Computed values

At the DFT-HSE06 level, Cu3Au-type InPt3 (+1.6% (111) biaxial strain) shows a softest optical mode frequency at q = 0 (negative if unstable) of 95.61 cm^-1.
At the DFT-r2SCAN level, Au2CuNiSn2 in Immm, No. 71 (under uniaxial strain of +1.5% in the [001] direction) shows a softest optical mode frequency at q = 0 (negative if unstable) of 50.48 cm^-1.